According to r2SCAN+rVV10, Fd-3m Ge(100) on Fm-3m RbCl(100) has a work of interfacial separation of 0.260 J/m², a shortest nearest-neighbor distance across the interface of 2.50 Å and an interface dipole potential of 1.29 eV.
At the r2SCAN+rVV10 level, Amm2 KNbO3(010) on Fm-3m MgSe(100) shows a work of interfacial separation of 0.738 J/m², a shortest nearest-neighbor distance across the interface of 2.05 Å and an interface dipole potential of -1.34 eV.
At the r2SCAN+rVV10 level, the cubic LaRu<sub>2</sub>(110)/mullite-type Bi<sub>2</sub>Al<sub>4</sub>O<sub>9</sub>(010) interface (remark: this method failed a lab check: work of separation) shows a work of interfacial separation of 2.60 J/m².
According to r2SCAN+rVV10, the tetragonal tin(110)/α-Co<sub>2</sub>Si(001) interface has a work of interfacial separation of 2.47 J/m², a shortest nearest-neighbor distance across the interface of 2.46 Å and a ΔΦ (Sn relative to Co<sub>2</sub>Si) of -0.286 eV.
According to r2SCAN+rVV10, the orthorhombic yttrium monosilicide (001)/cubic strontium zirconate (100) interface, lattice match 2 (remark: this method failed a lab check: work of separation) has a work of interfacial separation of 1.38 J/m².
According to r2SCAN+rVV10, the face-centered cubic aluminum(100)/CsCl-type PrMg(100) interface has a work of interfacial separation of 2.25 J/m², a shortest nearest-neighbor distance across the interface of 3.22 Å and a ΔΦ (Al relative to PrMg) of 1.68 eV.
At the r2SCAN+rVV10 level, F-43m ZnTe(110) on F-43m CdSe(110) shows a work of interfacial separation of 0.936 J/m², a shortest nearest-neighbor distance across the interface of 2.45 Å and an interface dipole potential of 0.0101 eV.
According to r2SCAN+rVV10, the cubic barium zirconate (100)/ReO3-type uranium trioxide (100) interface has a work of interfacial separation of 1.52 J/m², a shortest nearest-neighbor distance across the interface of 2.18 Å and an interface dipole potential of -3.62 eV.
At the r2SCAN+rVV10 level, P4/nmm BaHfN2(001) on R-3m NaYS2(10-14) shows a work of interfacial separation of 0.983 J/m², a shortest nearest-neighbor distance across the interface of 2.55 Å and an interface dipole potential of -3.24 eV.
According to r2SCAN+rVV10, Fm-3m PbS(100) on Ia-3 Sc2O3(100) has a work of interfacial separation of 1.18 J/m², a shortest nearest-neighbor distance across the interface of 2.21 Å and an interface dipole potential of 1.35 eV.
At the r2SCAN+rVV10 level, the cubic yttrium phosphide (100)/monoclinic lanthanum oxyorthosilicate (10-1) interface (remark: this method failed a lab check: work of separation) shows a work of interfacial separation of 1.08 J/m².
At the r2SCAN+rVV10 level, the hexagonal magnesium diboride (10-11)/tetragonal Nb<sub>5</sub>Se<sub>4</sub>(110) interface shows a work of interfacial separation of 1.48 J/m², a shortest nearest-neighbor distance across the interface of 2.16 Å and a ΔΦ (MgB<sub>2</sub> relative to Nb<sub>5</sub>Se<sub>4</sub>) of -0.208 eV.
According to r2SCAN+rVV10, Fm-3m LiH(100) on P21/c La2Si2O7(001) has a work of interfacial separation of 0.751 J/m², a shortest nearest-neighbor distance across the interface of 1.87 Å and an interface dipole potential of 0.0828 eV.
At the r2SCAN+rVV10 level, the Fe2P-type palladium silicide (11-21)/hexagonal Pd<sub>2</sub>Ge(11-21) interface shows a work of interfacial separation of 3.16 J/m², a shortest nearest-neighbor distance across the interface of 2.36 Å and a ΔΦ (Pd<sub>2</sub>Si relative to Pd<sub>2</sub>Ge) of 0.126 eV.
At the r2SCAN+rVV10 level, the tetragonal tantalum dioxide (100)/tetragonal Nb<sub>3</sub>B<sub>2</sub>(110) interface shows a work of interfacial separation of 2.63 J/m², a shortest nearest-neighbor distance across the interface of 1.96 Å and a ΔΦ (TaO<sub>2</sub> relative to Nb<sub>3</sub>B<sub>2</sub>) of -0.489 eV.
According to r2SCAN+rVV10, P42/mnm IrO2(101) on P42/mnm MgF2(101), fit 2 (remark: this method failed a lab check: work of separation) has a work of interfacial separation of 2.38 J/m².
According to r2SCAN+rVV10, the orthorhombic Y<sub>3</sub>Ge<sub>4</sub>(001)/orthorhombic antimony trisulfide (100) interface (remark: this method failed a lab check: work of separation) has a work of interfacial separation of 1.10 J/m².
At the r2SCAN+rVV10 level, the cubic TiW(111) [bcc (111)]/cubic SrMg(111) interface shows a work of interfacial separation of 2.65 J/m², a shortest nearest-neighbor distance across the interface of 2.63 Å and a ΔΦ (TiW relative to SrMg) of 1.47 eV.
According to r2SCAN+rVV10, the rhombohedral RbTbSe<sub>2</sub>(0001)/trigonal CaZn<sub>2</sub>As<sub>2</sub>(0001) interface has a work of interfacial separation of 0.268 J/m², a shortest nearest-neighbor distance across the interface of 3.66 Å and an interface dipole potential of -1.89 eV.
At the r2SCAN+rVV10 level, the cubic sodium fluoride (100)/orthorhombic disilicon dinitride oxide (110) interface shows a work of interfacial separation of 1.27 J/m², a shortest nearest-neighbor distance across the interface of 1.66 Å and an interface dipole potential of -2.58 eV.
At the r2SCAN+rVV10 level, the orthorhombic HfGeTe<sub>4</sub>(010)/cubic SiGe(110) interface shows a work of interfacial separation of 0.709 J/m², a shortest nearest-neighbor distance across the interface of 2.67 Å and an interface dipole potential of -0.630 eV.
At the r2SCAN+rVV10 level, the chalcopyrite CaGeN<sub>2</sub>(001)/cubic barium oxide (100) interface shows a work of interfacial separation of 1.68 J/m², a shortest nearest-neighbor distance across the interface of 1.90 Å and an interface dipole potential of 2.22 eV.
According to r2SCAN+rVV10, the monoclinic LSO(10-1)/cubic indium phosphide (110) interface has a work of interfacial separation of 0.579 J/m², a shortest nearest-neighbor distance across the interface of 2.20 Å and an interface dipole potential of 0.361 eV.
According to r2SCAN+rVV10, the tetragonal calcium hydride iodide (001)/orthorhombic zinc chloride (010) interface has a work of interfacial separation of 0.142 J/m², a shortest nearest-neighbor distance across the interface of 3.65 Å and an interface dipole potential of -0.102 eV.